First-principles data

Formula, Space group, Functional, Elastic constant (C46) [GPa]
KZnBP2O8, "C2/c, #15", r2SCAN meta-GGA, 3.0